DFT results

We ran optB88-vdW on CaMgSb (calcium magnesium antimonide) [I4/mmm] (ε_[001] = -3%, uniaxial) and found that its theoretical VBM–CBM gap is 0.00 eV.
When ZrGeO4 [I-4m2] is calculated with mBJ (remark: doubtful), the conduction-band effective mass is 1.25 m_e.
When intermetallic NiCo₆Pt [P6̄m2] is calculated with LDA (remark: without LO-TO splitting), the highest phonon wavenumber at q = 0 (without LO–TO splitting) is 297 cm^-1.
We ran GGA-PBEsol on intermetallic Hf₃In₂ [R3̄m] (at 1 GPa) and found that its mean atomic volume is 20.9 Å³/atom.
We ran HSE06 on Bi₂SbS₂ [C2/m] and found that its theoretical min. direct gap is 0.786 eV.
When Ba₂ZrSnO₆ (barium zirconium tin oxide) [P4/mmm] is calculated with LDA, the conduction-band effective mass is 0.32 m_e.
When intermetallic ScNbMnFe [P4₂/mmc] (+4.5% (001) biaxial strain) is calculated with GGA-PBEsol, the D(E) averaged from about 0.2 eV below to about 0.2 eV above E_F is 0.918 states/eV per atom, the spin polarisation in the vicinity of the Fermi level is -54.16 %, the highest spin moment of any atom is 0.637 Bohr magnetons, the strain energy per atom is 56.18 meV/atom and the average in-plane stress (tensile positive) is 13.32 GPa.
We ran PET-OMAD-S (machine-learned potential) on BaSr₃O₈ (barium strontium oxide) [Fmmm] (ε_[001] = -2%, uniaxial) and found that its strain energy per atom is 3.735 meV/atom and its uniaxial stress (+ tensile, − compressive) is -3.919 GPa.